Calculated properties

Q: What does DFT-r2SCAN give for the (Sn_{Ga} + Fe_{Ga}) complex in alpha-gallium mononitride (μ_tot(q = +1) = 5 μB, μ_tot(q = 0) = 4 μB, q = 0 in a metastable atomic configuration)?
A: The mass-weighted displacement ΔQ between the charge states (+1/0) is 0.93 amu^½ Å and the largest displacement of an atom between the charge states (+1/0) is 0.08 Å.

Q: What does DFT-HSE06 give for a H_{i} center in boron nitride in F-43m, cubic (M_tot = 0 μ_B at q = +1, M_tot = 1 μ_B at q = 0)?
A: The mass-weighted displacement ΔQ between the charge states (+1/0) is 0.90 amu^½ Å and the largest displacement of an atom between the charge states (+1/0) is 0.49 Å.

Task: estimate the DFT-HSE06 result for Al on Si's site next to Al on Si's site in 4H-SiC in P63mc (on the hexagonal site of Si and the hexagonal site of Si, net spin 1 μB at charge -1 and 0 μB at charge -2) (remark: the pair isn't bound at some charges).
Answer: mass-weighted displacement ΔQ between the charge states (-1/-2) 0.74 amu^½ Å and largest displacement of an atom between the charge states (-1/-2) 0.06 Å

Task: estimate the DFT-HSE06 result for H interstitial close to the Ge(001)/Al2O3 interface (0.5 Å into the amorphous Al2O3 from interface 2, the lower (001) face of Ge against Al2O3, bonded to 1 O at charge +1, bonded to 1 O at charge -1) (remark: one site in one model; the H stays a proton, with its electrons on the stack's own atoms; not converged with the cell's size; this method missed its lab check; includes rebonding).
Answer: mass-weighted displacement ΔQ between the charge states (+1/-1) 10.6 amu^½ Å

Q: What does DFT-HSE06 give for a Cr_{Mg} center in rock-salt magnesium monoxide (M_tot = 3 μ_B at q = +1, M_tot = 4 μ_B at q = 0)?
A: The mass-weighted displacement ΔQ between the charge states (+1/0) is 1.62 amu^½ Å and the largest displacement of an atom between the charge states (+1/0) is 0.23 Å.

Q: What does DFT-r2SCAN give for an O_{i} center in hexagonal lanthanum sesquioxide (M_tot = 1 μ_B at q = +1, M_tot = 0 μ_B at q = 0) (remark: one charge is never the lowest (negative U); one charge would lose its carrier to a band)?
A: The mass-weighted displacement ΔQ between the charge states (+1/0) is 2.83 amu^½ Å and the largest displacement of an atom between the charge states (+1/0) is 0.16 Å.

Q: What does HISS give for Ca on Al's site next to a vacancy of Al in wurtzite AlN in P63mc (net spin 1 μB at charge -1 and 2 μB at charge -2, in a metastable form at charge -1) (remark: may be a broken-symmetry spin state; the pair isn't bound at some charges)?
A: The mass-weighted displacement ΔQ between the charge states (-1/-2) is 1.37 amu^½ Å and the largest displacement of an atom between the charge states (-1/-2) is 0.13 Å.

Q: What does DFT-r2SCAN give for the (Li_{i} + Ti_{Hf}) complex in monoclinic hafnium(IV) oxide in P2_1/c, monoclinic (M_tot = 1 μ_B at q = 0, M_tot = 2 μ_B at q = -1)?
A: The mass-weighted displacement ΔQ between the charge states (0/-1) is 1.49 amu^½ Å and the largest displacement of an atom between the charge states (0/-1) is 0.17 Å.

Task: estimate the DFT-HSE06 result for S on O's site in HfZrO4 in Pc (on the O site with 2 Hf + 1 Zr neighbours at a mean 2.11 Å, net spin 1 μB at charge +1 and 0 μB at charge 0) (remark: one charge is never the lowest (negative U)).
Answer: mass-weighted displacement ΔQ between the charge states (+1/0) 2.75 amu^½ Å and largest displacement of an atom between the charge states (+1/0) 0.26 Å

Task: estimate the DFT-HSE06 result for near-interface N_O in an a-Al2O3/a-InGaZn4O7 stack (mixed Al/Ga/Zn coordination (1/2/1), 1.0 Å inside a-InGaZn4O7 from interface 1) (remark: one site in one model; a metastable level; includes a wider rearrangement of the stack; this method missed its lab check; includes rebonding).
Answer: mass-weighted displacement ΔQ between the charge states (+1/0) 17.8 amu^½ Å

Task: estimate the DFT-r2SCAN result for a Ta_{Ga} center in zinc-blende gallium monophosphide in F-43m, cubic (M_tot = 1 μ_B at q = +1, M_tot = 2 μ_B at q = 0).
Answer: mass-weighted displacement ΔQ between the charge states (+1/0) 1.09 amu^½ Å and largest displacement of an atom between the charge states (+1/0) 0.04 Å

Q: What does DFT-HSE06 give for H interstitial close to the Si(001)/HfSiO4 interface (4.1 Å into the amorphous HfSiO4 from interface 2, the lower (001) face of Si against HfSiO4, bonded to 1 O at charge +1, bonded to 1 Hf + 1 Si at charge -1) (remark: one site in one model; one charge is only metastable; includes a wider rearrangement of the stack; this method missed its lab check; includes rebonding)?
A: The mass-weighted displacement ΔQ between the charge states (+1/-1) is 36.4 amu^½ Å.

Q: What does DFT-r2SCAN give for Bi on Si's site next to Se on Si's site in diamond cubic Si in Fd-3m (net spin 0 μB at charge +1 and 1 μB at charge 0) (remark: it has rearranged away from the named sites)?
A: The mass-weighted displacement ΔQ between the charge states (+1/0) is 0.86 amu^½ Å and the largest displacement of an atom between the charge states (+1/0) is 0.08 Å.

Task: estimate the DD-r2SCAN result for the (V_{N} + C_{Si}) complex in beta-trisilicon tetranitride (N site surrounded by 3 Si atoms averaging 1.74 Å away, m_tot(q = -1) = 0 μB, m_tot(q = -2) = 1 μB, q = -1 not in its ground-state configuration).
Answer: mass-weighted displacement ΔQ between the charge states (-1/-2) 1.01 amu^½ Å and largest displacement of an atom between the charge states (-1/-2) 0.12 Å

Task: estimate the DFT-HSE06 result for As replacing In near the interface of HfO2 on In-terminated InAs(001) (0.9 Å deep in InAs from its bottom cation-terminated (001) interface with HfO2 (interface 2), site with 2 As and 2 O nearest neighbors) (remark: one site in one model; one charge is only metastable; this method missed its lab check; includes rebonding).
Answer: mass-weighted displacement ΔQ between the charge states (+1/0) 14.7 amu^½ Å

Task: estimate the HISS result for Al on Si's site next to interstitial H in α-quartz SiO2 in P3221 (net spin 0 μB at charge 0 and 1 μB at charge -1) (remark: one charge is never the lowest (negative U)).
Answer: mass-weighted displacement ΔQ between the charge states (0/-1) 3.95 amu^½ Å and largest displacement of an atom between the charge states (0/-1) 1.48 Å

Task: estimate the DFT-r2SCAN result for a Ti_{W} center in 2H-tungsten(IV) selenide (M_tot = 1 μ_B at q = -1, M_tot = 0 μ_B at q = -2) (remark: an unsure charge correction).
Answer: mass-weighted displacement ΔQ between the charge states (-1/-2) 0.68 amu^½ Å and largest displacement of an atom between the charge states (-1/-2) 0.02 Å

Q: What does DFT-HSE06 give for the (V_{Ge} + S_{Ge}) complex in diamond-cubic germanium in Fd-3m, cubic (M_tot = 1 μ_B at q = -1, M_tot = 0 μ_B at q = -2) (remark: less sure for a partly filled level; depends on the cell's size)?
A: The mass-weighted displacement ΔQ between the charge states (-1/-2) is 1.68 amu^½ Å and the largest displacement of an atom between the charge states (-1/-2) is 0.07 Å.

Task: estimate the DFT-HSE06 result for N_O near the interface of the SiO2-capped polar faces of GaN (GaN(000-1)/a-SiO2, N face, interface 2, 6.0 Å into a-SiO2, site coordinated by 2 Si) (remark: one site in one model; a metastable level; includes a wider rearrangement of the stack; not converged with the cell's size; this method missed its lab check; includes rebonding).
Answer: mass-weighted displacement ΔQ between the charge states (+2/+1) 15.4 amu^½ Å

Task: estimate the DFT-HSE06 result for vanadium at the Ti position in tetragonal strontium titanium trioxide in I4/mcm, tetragonal (M_tot = 0 μ_B at q = +1, M_tot = 1 μ_B at q = 0) (remark: depends on the cell's size; may include a distortion of the host itself).
Answer: mass-weighted displacement ΔQ between the charge states (+1/0) 2.31 amu^½ Å and largest displacement of an atom between the charge states (+1/0) 0.16 Å

Task: estimate the HISS result for Nb on In's site in zinc-blende InP in F-43m (net spin 0 μB at charge +2 and 1 μB at charge +1).
Answer: mass-weighted displacement ΔQ between the charge states (+2/+1) 1.60 amu^½ Å and largest displacement of an atom between the charge states (+2/+1) 0.06 Å

Task: estimate the DFT-HSE06 result for a N_{O} center in disilicon dinitride oxide in Cmc2_1, orthorhombic (μ_tot(q = +1) = 2 μB, μ_tot(q = 0) = 1 μB, q = 0 in a metastable atomic configuration).
Answer: mass-weighted displacement ΔQ between the charge states (+1/0) 1.68 amu^½ Å and largest displacement of an atom between the charge states (+1/0) 0.30 Å

Task: estimate the HISS result for a Zn_{Si} center in zinc-blende SiGe in F-43m, cubic (ordered alloy, total magnetic moment 2 μB for q = 0 and 1 μB for q = -1) (remark: the spin is unsure).
Answer: mass-weighted displacement ΔQ between the charge states (0/-1) 1.64 amu^½ Å and largest displacement of an atom between the charge states (0/-1) 0.09 Å

Task: estimate the DFT-r2SCAN result for the (V_{Ga} + Al_{Ga}) complex in indium gallium zinc oxide in P2/m, monoclinic (cation-ordered structure, total magnetic moment 1 μB for q = -2 and 0 μB for q = -3, metastable configuration at q = -3).
Answer: mass-weighted displacement ΔQ between the charge states (-2/-3) 3.86 amu^½ Å and largest displacement of an atom between the charge states (-2/-3) 0.31 Å

Q: What does DFT-HSE06 give for an Ir_{Zn} center in B4 zinc monoxide (M_tot = 1 μ_B at q = +2, M_tot = 2 μ_B at q = +1)?
A: The mass-weighted displacement ΔQ between the charge states (+2/+1) is 3.03 amu^½ Å and the largest displacement of an atom between the charge states (+2/+1) is 0.21 Å.

Q: What does DFT-HSE06 give for interstitial H in the near-interface region of a pseudomorphic Al0.25Ga0.75As/GaAs(001) heterostructure (5.6 Å into the Al0.25Ga0.75As from interface 1, bonded to 1 As + 1 Ga at charge +1, bonded to 1 Al at charge -1) (remark: one site in one model; its depth differs with its charge; this method missed its lab check; includes rebonding)?
A: The mass-weighted displacement ΔQ between the charge states (+1/-1) is 8.6 amu^½ Å.

Task: estimate the DFT-r2SCAN result for the (H_{i} + Zn_{In}) complex in bixbyite diindium trioxide (In site surrounded by 6 O atoms averaging 2.19 Å away, m_tot(q = +1) = 1 μB, m_tot(q = 0) = 0 μB, q = 0 not in its ground-state configuration).
Answer: mass-weighted displacement ΔQ between the charge states (+1/0) 1.29 amu^½ Å and largest displacement of an atom between the charge states (+1/0) 0.09 Å

Task: estimate the DD-r2SCAN result for the (H_{i} + Fe_{Ga}) complex in monoclinic gallium sesquioxide (Ga site surrounded by 6 O atoms averaging 2.00 Å away, m_tot(q = +1) = 5 μB, m_tot(q = 0) = 4 μB, q = +1 not in its ground-state configuration).
Answer: mass-weighted displacement ΔQ between the charge states (+1/0) 1.86 amu^½ Å and largest displacement of an atom between the charge states (+1/0) 0.44 Å

Q: What does DFT-HSE06 give for As_Al near the interface of Al2O3-capped, cation-terminated In0.5Ga0.5As(001) (5.8 Å into the amorphous Al2O3 from interface 1, the upper cation-terminated (001) face of In0.5Ga0.5As against Al2O3, at a site bonded to 5 O) (remark: one site in one model; one charge is only metastable; includes a wider rearrangement of the stack; not converged with the cell's size; this method missed its lab check; includes rebonding)?
A: The mass-weighted displacement ΔQ between the charge states (+2/0) is 20.6 amu^½ Å.

Task: estimate the DFT-HSE06 result for near-interface Ga vacancy in a pseudomorphic In0.5Ga0.5As/InP(001) heterostructure (5.2 Å into the In0.5Ga0.5As from interface 1, site bonded to 4 As) (remark: one site in one model; one charge is only metastable; the defect moves or rebonds away from this site; not converged with the cell's size; this method missed its lab check; includes rebonding).
Answer: mass-weighted displacement ΔQ between the charge states (+3/+1) 33.3 amu^½ Å

Q: What does HISS give for a Ti_{Cd} center in zinc-blende cadmium(II) telluride (M_tot = 1 μ_B at q = +1, M_tot = 2 μ_B at q = 0)?
A: The mass-weighted displacement ΔQ between the charge states (+1/0) is 3.31 amu^½ Å and the largest displacement of an atom between the charge states (+1/0) is 0.11 Å.

Task: estimate the HISS result for a V_{Ge} center in alpha-quartz germanium(IV) oxide (μ_tot(q = -1) = 1 μB, μ_tot(q = -2) = 0 μB, q = -1 in a metastable atomic configuration) (remark: one charge is never the lowest (negative U)).
Answer: mass-weighted displacement ΔQ between the charge states (-1/-2) 7.59 amu^½ Å and largest displacement of an atom between the charge states (-1/-2) 1.07 Å